Within PET-OMAD-S (machine-learned potential), WN [P6_3mc] (+1.5% biaxial strain in the (0001) plane) is found to have a strain energy of 5.114 meV per atom and an average in-plane normal stress (+ tensile, − compressive) of 4.564 GPa.
Within LDA, GaAlPSb [Pmm2] is found to have a mean atomic volume of 23.8 Å³/atom.
Within AM05, VTaC2 [I41/amd] (remark: doubtful: it includes the strain energy of another functional's geometry) is found to have a formation enthalpy of -0.57 eV/atom.
Within LDA, SnTaSe4 [P2/m] (+1.5% uniaxial strain along [001]) (remark: doubtful: it includes the strain energy of another functional's geometry) is found to have a strain energy of 2.517 meV per atom.
Within r²SCAN, InLiO [P4/mmm] (+1.5% biaxial strain in the (001) plane, other dimensions held) is found to have a computed VBM–CBM gap of 0.00 eV.
Within PBE, ordered Cd0.5Zn0.5O [P3m1] (+4.5% biaxial strain in the (0001) plane, other dimensions held) is found to have a mean nearest-neighbour (NN) spacing of 2.096 Å, a shortest bond length from Cd to its first coordination sphere of 2.226 Å and a longest center-to-vertex distance in the Cd coordination polyhedron of 2.284 Å.
Within GLLB-SC, ScBiSe2Te [R3m] is found to have a harmonic mean of the directional hole effective masses of 0.716 m_0.
TaPb2LaO6 [P4/mmm] (at 12 GPa) was studied in MACE-MPA-0 (machine-learned potential), where its mean atomic volume equals 15.0 Å³/atom.